Calculated properties

Q: What does r2SCAN+rVV10 give for Li2Sr2Te5U (C2/m)?
A: The conduction-band effective mass is 5.70 m_e.

Q: What does r²SCAN give for B2 CaCd (Pm-3m)?
A: The 450 nm reflectance is 56 %, the 550 nm reflectance is 52 %, the 633 nm reflectance is 33 % and the 650 nm reflectance is 35 %.

Task: estimate the r²SCAN result for CH2N4O (P4_12_12).
Answer: r2SCAN band gap before spin-orbit correction 4.77 eV

Task: estimate the r²SCAN result for F6GaTa (Fm-3m).
Answer: 4s-projected electron count per Ga site in the occupied bands 1.9, DOS-weighted average of E − E_VBM over occupied Ga 4s states -0.83 eV, 4p-projected electron count per Ga site in the occupied bands 0.3, DOS-weighted average of E − E_VBM over occupied Ga 4p states -4.44 eV, 5d-projected electron count per Ta site in the occupied bands 2.0 and DOS-weighted average of E − E_VBM over occupied Ta 5d states -5.13 eV

Task: estimate the r²SCAN result for MnPt5Au2 (I4/mmm).
Answer: Mn–Pt nearest-neighbor distance 2.74 Å, nearest-neighbour spacing d(Pt–Pt) 2.74 Å and nearest-neighbour spacing d(Au–Au) 2.80 Å

Q: What does r²SCAN give for Tl2GaF8 (C2/m)?
A: The mean Bader charge on thallium atoms is 1.76 e, the mean Bader charge on gallium atoms is 2.20 e and the mean Bader charge on fluorine atoms is -0.72 e.

Q: What does r2SCAN+rVV10 give for KCd3Cl7·4H2O (P21/m)?
A: The electron mass parallel to the b-axis is 0.41 m_e, the electron effective mass at 18° from the a axis is 0.42 m_e and the conduction-band effective mass at 18° from the normal to the (001) plane is 0.50 m_e.

Task: estimate the r²SCAN result for VRuIrAl (F-43m).
Answer: interband imaginary permittivity ε″ at 3 eV 26 and interband imaginary permittivity ε″ at 5 eV 10